| compound | space group | functional | formation energy referenced to the F-43m phases of AlP and GaP [meV atom⁻¹] |
|---|---|---|---|
| Al₃GaP₄ (aluminum gallium phosphide) | P-43m | PET-OMAD-S+D3(BJ) (machine-learned potential) | 3.087 |